Simulation summary

1. monoclinic Hf₈HgZn₂C₆Bi [#11]: DFT (r2SCAN) mean surface energy of the equilibrium shape 0.78 J/m², share of the equilibrium shape on its main form of face 74 %, flatness of the equilibrium shape 4.89
2. monoclinic Mn₃Ge₂O₁₀ [#8]: DFT (r2SCAN) (remark: the magnetic order is undecided) net magnetic moment 0.20 μB/atom
3. mullite-type Bi₂Fe₄O₉: hybrid DFT (HSE06) calculated band gap 3.59 eV; vs expt.: band gap 2.1 eV (approximate value)
4. hexagonal Ti₁₂In₅C₈ [#187]: DFT (r2SCAN) net magnetic moment 0.00 μB/atom